| Crystal | Space group | System | Method | Remark | Result | observed |
|---|---|---|---|---|---|---|
| Sn2SrCaO6 | Pmm2 | - | MACE-MPA-0 (machine-learned potential) | - | cell volume per atom 13.8 Å3/atom | - |
| AgLi2Cl3 | Immm | +2.4% equibiaxial strain in (100), other strain components zero | HSE06 hybrid DFT | - | calculated band gap 4.14 eV | - |
| BiSbSe3 | R3m | under uniaxial strain of -1.5% in the [11-20] direction | MACE-MPA-0+D3(BJ) (machine-learned potential) | - | cell volume per atom 27.2 Å3/atom | - |
| weberite-type TaY3O7 | C222_1 | under uniaxial strain of -2% in the [010] direction | DFT (PBEsol) | - | effective mass of electrons 1.14 m_e | - |
| MoSnS2Se2 | P-6m2 | (0001) in-plane biaxial strain of +2% | DFT-LDA | - | E_strained − E_unstrained 10.41 meV atom⁻¹; average in-plane stress (σxx + σyy)/2 (tensile > 0) 4.097 GPa | - |
| In3PAsSb | Imm2 | +1.5% biaxial strain in the (100) plane, other dimensions held | r2SCAN meta-GGA | - | calculated band gap 0.00 eV | - |
| ZrTe2 | - | two-dimensional crystal, ε_biax = +3% in plane | DFT (PBE) | doubtful | density of electronic states g(E) within roughly 0.2 eV on either side of the Fermi level 0.193 states/eV per atom | - |
| FeW | Cmmm | (001) in-plane biaxial strain of -1.2% | DFT (PBEsol) | - | density of electronic states g(E) within roughly 0.4 eV on either side of the Fermi level 0.814 states/eV per atom; maximum local spin moment 1.892 μ_B; E_strained − E_unstrained 6.542 meV atom⁻¹; average in-plane stress (σxx + σyy)/2 (tensile > 0) -6.578 GPa | - |
| Au2InSb3 | P3m1 | - | PET-OMat-S (machine-learned potential) | without LO-TO splitting | highest-frequency Γ mode without LO–TO splitting 159 cm⁻¹ | - |
| h-MgO | - | under uniaxial strain of +2.25% in the [0001] direction | r2SCAN meta-GGA | - | calculated smallest valence-to-conduction band gap at the same k-point 3.768 eV | unstrained MgO (magnesia, Fm-3m): band gap = 7.8 eV |
| ZnCdTe2 | P3m1 | (0001) in-plane biaxial strain of -0.8% | DFT (PBE) | - | calculated band gap 0.60 eV | - |
| Nb2CIn MAX phase | - | - | SevenNet-0 (machine-learned potential) | without LO-TO splitting | highest-frequency Γ mode without LO–TO splitting 586 cm⁻¹ | - |
| Ta2AuLiO6 | R3 | - | r2SCAN meta-GGA | doubtful: it includes the strain energy of another functional's geometry | ΔEf -2.37 eV per atom | - |
| wurtzite SiC | - | under uniaxial strain of -2.25% in the [11-20] direction | rev-vdW-DF2 | - | harmonic mean of the directional hole effective masses 0.690 m_e; E_strained − E_unstrained 8.211 meV atom⁻¹; uniaxial normal stress (compression negative) -11.34 GPa | unstrained SiC (4H, P63mc): hole mass = 1 m_e (300 K) |
| NbSTe | P-6m2 | P-6m2-ordered, unlike-pair fraction 30% | PBE+D3(BJ) | - | unit-cell parameter a 3.389 Å; lattice constant c 12.87 Å; ρ 6.553 g/cm3; average nearest-neighbor distance 2.633 Å | - |
| Mo4SSe5Te2 | Pm | under uniaxial strain of -0.75% in the [010] direction | PBE+D3(BJ) | doubtful | effective mass of electrons 0.55 m_e | - |